Calculated properties

Experiment gives PbTe (phase not stated) a band gap of 0.29 eV (298 K, direct, at L, optical absorption). With HSEsol, we obtain for zinc-blende lead(II) telluride (F4̄3m, no. 216) (ISPIN = 1) a theoretical electronic band gap of 0.81 eV.